Simulation summary

TaNbO5 (Pmm2) by PBE -> V/N 14.2 Å³ per atom
TiTaMoCo9 (P4mm) by PBEsol -> electronic density of states near the Fermi level (within about 0.4 eV) 1.048 states/eV per atom
cubic BaSrHfZrO6 (F-43m, No. 216) by PBE -> cell length a 8.379 Å, density 6.668 g/cm^3, average distance from each atom to its closest neighbor 2.265 Å
monoclinic iridium diphosphide (IrP2) (P21/c, No. 14) by r2SCAN+SOC -> calculated band gap E_g 0.70 eV; vs measured: optical gap 1.1 eV (arsenopyrite, single crystal, 295 K, contains 0.24 wt% Sn and 0.006 wt% Cu, optical absorption)